First-principles data

| crystal | case | functional | remark | result |
|---|---|---|---|---|
| the reaction CH4* → CH3* + H* on Si-terminated tetragonal MoSi2(112) precovered with 6.5 CH3 per nm² | 1.24 nm² cell | RPBE//rev-vdW-DF2 | the layer has a lower arrangement that the search missed; the surface itself rearranges; may include a further rebuilding of the surface | energy of the transition state relative to the gas-phase reactant 2.70 eV; energy of the transition state less that on the clean surface, both relative to the gas 1.05 eV |
| SiHCl3* → SiHCl2* + Cl* on the Si-terminated TaSi2(10-12) surface with 7.9 CH3/nm² preadsorbed | 1.53 nm² cell | r2SCAN+rVV10//rev-vdW-DF2 | the same calculation in rev-vdW-DF2 missed its lab check on clean surfaces' barriers; the layer has a lower arrangement that the search missed; the barrier may be too high, as the path starts above the reactants' lowest state; the surface itself rearranges; the layer rearranges into a higher form than its reference, and a lower one may exist; the barrier may be too low, as DFT didn't follow the whole path | energy of the transition state relative to the gas-phase reactant 1.69 eV |
| H abstraction from adsorbed SiH3OC(CH3)(CHC(CH3)(O)) to give adsorbed SiH2OC(CH3)(CHC(CH3)(O)) and adsorbed H on the Ni/Si-terminated NiSi(010) surface (axes b < a < c) | - | r2SCAN+rVV10//rev-vdW-DF2 | the same calculation in rev-vdW-DF2 missed its lab check; the barrier may be too low, as DFT didn't follow the whole path | energy of the transition state relative to the gas-phase reactant -3.53 eV |
| reaction Al(C2H5)3* → Al(C2H5)2* + C2H5* on Al/Ni-terminated NiAl(110) precovered with 3.2 C2H5 per nm² | 0.94 nm² cell | rev-vdW-DF2 | this method missed its lab check on clean surfaces' barriers; the saddle has no imaginary mode on a rigid slab; any barrier to entering the layer is left out | energy of the transition state relative to the gas-phase reactant -0.85 eV |
| reaction Ru(CH2CHCH2)2(cod)* → Ru(CH2CHCH2)(CH2CCH2)(cod)* + H* on Ru(0001) precovered with 1.9 CH2CHCH2 per nm² | 1.59 nm² cell, cod: 1,5-cyclooctadiene | r2SCAN+rVV10//rev-vdW-DF2 | the same calculation in rev-vdW-DF2 missed its lab check on clean surfaces' barriers; any barrier to entering the layer is left out | energy of the transition state relative to the gas-phase reactant -0.88 eV |
| reaction NiCp(NO)* → Ni(cyclo[CCHCHCHCH])(NO)* + H* on Ni-terminated δ-Ni2Si(100) (axes b < a < c) precovered with 4.8 I per nm² | 1.05 nm² cell | RPBE//rev-vdW-DF2 | - | energy of the transition state relative to the gas-phase reactant 1.82 eV |
| the reaction HCOOH* → CHOH* + O* on Rh(111) precovered with 2.5 Me-amd per nm² | 1.57 nm² cell, Me-amd: N,N'-dimethylacetamidinate | optB88-vdW//rev-vdW-DF2 | the same calculation in rev-vdW-DF2 missed its lab check on clean surfaces' barriers; the barrier may be too high, as the path starts above the reactants' lowest state; any barrier to entering the layer is left out | energy of the transition state relative to the gas-phase reactant 0.11 eV |
| reaction Ru(acac)3* → Ru(acac)2* + acac* on Al-terminated RuAl(100) precovered with 11.2 H per nm² | 1.61 nm² cell, acac: acetylacetonate | rev-vdW-DF2 | this method missed its lab check on clean surfaces' barriers; any barrier to entering the layer is left out | energy of the transition state relative to the gas-phase reactant -4.37 eV |
| AlI3* → AlI2* + I* on Al/Sc-terminated Al3Sc(111) with 2.5 acac per nm² | 2.03 nm² cell, acac: acetylacetonate | r2SCAN+rVV10//rev-vdW-DF2 | the same calculation in rev-vdW-DF2 missed its lab check on clean surfaces' barriers; the layer rearranges into a higher form than its reference, and a lower one may exist; any barrier to entering the layer is left out | energy of the transition state relative to the gas-phase reactant -1.62 eV |
| I transfer to the surface (MoI4* → MoI3* + I*) on the Si-terminated Mo3Si(110) slab with a preadsorbed Cl layer of 7.4 atoms nm⁻² | 1.35 nm² cell | optB88-vdW//rev-vdW-DF2 | the same calculation in rev-vdW-DF2 missed its lab check on clean surfaces' barriers; the layer rearranges into a higher form than its reference, and a lower one may exist; any barrier to entering the layer is left out | energy of the transition state relative to the gas-phase reactant -0.93 eV |
| elementary step Co(CH2CHCH2)(CO)3* → Co(CH2CHCH2)(CO)2* + CO* on CoSi(100) (Co/Si termination) precovered with 6.4 Cl per nm² | 1.56 nm² cell | RPBE//rev-vdW-DF2 | the barrier may be too high, as the path starts above the reactants' lowest state; the saddle has no imaginary mode on a rigid slab; the surface itself rearranges; the layer rearranges into a higher form than its reference, and a lower one may exist | energy of the transition state relative to the gas-phase reactant 3.26 eV |
| decomposition of adsorbed TiF4 to adsorbed TiF3 and adsorbed F on silicon-terminated C54 TiSi2(111) with 17.6 preadsorbed hydrogen atoms per square nanometer | 1.36 nm² cell | optB88-vdW//rev-vdW-DF2 | the same calculation in rev-vdW-DF2 missed its lab check on clean surfaces' barriers; the layer has a lower arrangement that the search missed; the surface itself rearranges; the layer rearranges into a higher form than its reference, and a lower one may exist; the search may have missed a lower arrangement of the layer; may include a further rebuilding of the surface | energy of the transition state relative to the gas-phase reactant 0.57 eV; energy of the transition state less that on the clean surface, both relative to the gas 0.76 eV |
| surface reaction MoF5_ads → MoF4_ads + F_ads on Mo(110) with 7.1 × 10¹⁴ cm⁻² of preadsorbed CH3 | 1.12 nm² cell | r2SCAN+rVV10//rev-vdW-DF2 | the same calculation in rev-vdW-DF2 missed its lab check on clean surfaces' barriers; the barrier may be too high, as the path starts above the reactants' lowest state | energy of the transition state relative to the gas-phase reactant -2.63 eV; energy of the transition state less that on the clean surface, both relative to the gas 1.81 eV |
| SiH4(ads) → SiH3(ads) + H(ads) on Si-terminated CoSi2(111), acac-precovered at 3.4 nm⁻² | 1.49 nm² cell, acac: acetylacetonate | RPBE//rev-vdW-DF2 | the layer has a lower arrangement that the search missed; the surface itself rearranges; counts from the reactant's rearranged layer; the top may be too high, as its layer is in a higher form than the reactant's | energy of the transition state relative to the gas-phase reactant 2.04 eV |
| reaction AlH3(N(CH3)3)* → AlH2(N(CH3)3)* + H* on Al-terminated Al3Ti(110) precovered with 15.0 F per nm² | 1.4 nm² cell | RPBE//rev-vdW-DF2 | the layer has a lower arrangement that the search missed; the barrier may be far too high, as the path may not begin at the reactant's lowest pose; the surface itself rearranges; counts from the reactant's rearranged layer; the top may be too high, as its layer is in a higher form than the reactant's; may include a further rebuilding of the surface; any barrier to entering the layer is left out | energy of the transition state relative to the gas-phase reactant 1.30 eV |
| reaction Al(N(CH3)2)3* → Al(N(CH3)2)2* + N(CH3)2* on Al-terminated θ-CuAl2(001) precovered with 2.2 dmap per nm² | 1.83 nm² cell, dmap: 1-dimethylamino-2-propoxide | optB88-vdW//rev-vdW-DF2 | the same calculation in rev-vdW-DF2 missed its lab check on clean surfaces' barriers; the surface itself rearranges; the layer rearranges into a higher form than its reference, and a lower one may exist; any barrier to entering the layer is left out | energy of the transition state relative to the gas-phase reactant -0.45 eV |
| reaction SiH2I2* → SiHI2* + H* on Si-terminated PtSi(011) (axes b < a < c) precovered with 5.1 F per nm² | 1.58 nm² cell | optB88-vdW//rev-vdW-DF2 | the same calculation in rev-vdW-DF2 missed its lab check on clean surfaces' barriers; any barrier to entering the layer is left out | energy of the transition state relative to the gas-phase reactant -0.05 eV |
| SiH4* → SiH3* + H* on Ir(211) already carrying 14.6 × 10¹⁴ F adatoms/cm² | 1.09 nm² cell | r2SCAN+rVV10//rev-vdW-DF2 | the same calculation in rev-vdW-DF2 missed its lab check on clean surfaces' barriers; the layer has a lower arrangement that the search missed; counts from the reactant's rearranged layer; the top may be too high, as its layer is in a higher form than the reactant's; the barrier may be too low, as DFT didn't follow the whole path; any barrier to entering the layer is left out | energy of the transition state relative to the gas-phase reactant -0.84 eV |